{"compound": "Na2CdZnF6", "space_group": "R3", "method": "r2SCAN", "formation energy from the elements [eV atom⁻¹]": -2.70}
{"compound": "MgZnWN3", "space_group": "Cc", "method": "r2SCAN", "formation energy from the elements [eV atom⁻¹]": -0.55}
{"compound": "K3ICl4", "space_group": "P-3m1", "method": "PBE", "formation energy from the elements [eV atom⁻¹]": -1.55}
{"compound": "CsPd4Bi5", "space_group": "P-6m2", "method": "r2SCAN+rVV10", "formation energy from the elements [eV atom⁻¹]": -0.32}
{"compound": "RbZn(CO3)F", "space_group": "P-6", "method": "r2SCAN", "formation energy from the elements [eV atom⁻¹]": -1.99}
{"compound": "SrGa2O4 (strontium gallate)", "space_group": "Cmcm", "method": "r2SCAN", "formation energy from the elements [eV atom⁻¹]": -2.30}
{"compound": "AgIn2Se3I", "space_group": "P1", "method": "r2SCAN+rVV10", "formation energy from the elements [eV atom⁻¹]": -0.53}
{"compound": "Ca2TiGeO6", "space_group": "P2_1/m", "method": "r2SCAN", "formation energy from the elements [eV atom⁻¹]": -2.97}
{"compound": "PbBiTe4", "space_group": "P2/m", "method": "r2SCAN+rVV10", "formation energy from the elements [eV atom⁻¹]": -0.12}
{"compound": "LiSrN", "space_group": "P42/mmc", "method": "rev-vdW-DF2", "formation energy from the elements [eV atom⁻¹]": -0.63}
{"compound": "Th3C2N", "space_group": "P-3m1", "method": "r2SCAN", "formation energy from the elements [eV atom⁻¹]": -0.88}
{"compound": "NiMnF6", "space_group": "R-3", "method": "r2SCAN+U", "formation energy from the elements [eV atom⁻¹]": -2.46}
{"compound": "ScVO2(SeO3)2", "space_group": "P2_1/c", "method": "r2SCAN+rVV10", "formation energy from the elements [eV atom⁻¹]": -2.00}
{"compound": "CdAlSbTe", "space_group": "P3m1", "method": "r2SCAN", "formation energy from the elements [eV atom⁻¹]": -0.40}
{"compound": "MgAl2O4 (magnesium aluminate)", "space_group": "R32", "method": "r2SCAN", "formation energy from the elements [eV atom⁻¹]": -2.99, "experiment": "MgAl2O4 (Fd-3m): formation enthalpy -548.76 kcal/mol (298 K)"}
{"compound": "As4S", "space_group": "Pmma", "method": "r2SCAN+rVV10", "formation energy from the elements [eV atom⁻¹]": -0.01}
{"compound": "vacancy-ordered double perovskite rubidium hexachlorotellurate", "method": "rev-vdW-DF2", "formation energy from the elements [eV atom⁻¹]": -1.46, "experiment": "formation enthalpy -1237 kJ/mol (single crystal, 298 K)"}
{"compound": "Ni6GaTe2", "space_group": "I4mm", "method": "r2SCAN", "formation energy from the elements [eV atom⁻¹]": -0.20}
{"compound": "La3Si2O8Cl", "space_group": "C2/c", "method": "r2SCAN", "formation energy from the elements [eV atom⁻¹]": -3.50}
{"compound": "InTeI", "space_group": "P3m1", "method": "r2SCAN+rVV10", "formation energy from the elements [eV atom⁻¹]": -0.51}
{"compound": "TcBe2", "space_group": "Fd-3m", "method": "PBE", "formation energy from the elements [eV atom⁻¹]": -0.38}
{"compound": "Dion–Jacobson layered perovskite CsBiNb2O7", "method": "HSE06", "formation energy from the elements [eV atom⁻¹]": -2.34}
{"compound": "Hg2As3F", "space_group": "C2/c", "method": "r2SCAN+rVV10", "formation energy from the elements [eV atom⁻¹]": -0.42}
{"compound": "Mg3Ir4Ge", "space_group": "Im-3m", "method": "r2SCAN", "formation energy from the elements [eV atom⁻¹]": -0.43}
{"compound": "PrTmCo2O6", "space_group": "R3", "method": "r2SCAN", "formation energy from the elements [eV atom⁻¹]": -2.53}
{"compound": "Li4TiCuP3", "space_group": "Imm2", "method": "r2SCAN+rVV10", "formation energy from the elements [eV atom⁻¹]": -0.78}
{"compound": "ScNbB4", "space_group": "P6/mmm", "method": "r2SCAN", "formation energy from the elements [eV atom⁻¹]": -0.94}
{"compound": "LiSr2CuN2", "space_group": "Pmmm", "method": "r2SCAN+rVV10", "formation energy from the elements [eV atom⁻¹]": -0.60}
{"compound": "MoPoO4(SO4)", "space_group": "P3m1", "method": "r2SCAN+D4", "formation energy from the elements [eV atom⁻¹]": -1.57}
{"compound": "NaAuTe", "space_group": "Cmme", "method": "r2SCAN+rVV10", "formation energy from the elements [eV atom⁻¹]": -0.54}
{"compound": "AgTaSiO5", "space_group": "Cc", "method": "r2SCAN", "formation energy from the elements [eV atom⁻¹]": -2.52}
{"compound": "Ba2NiRhN2", "space_group": "Pmmm", "method": "r2SCAN", "formation energy from the elements [eV atom⁻¹]": -0.55}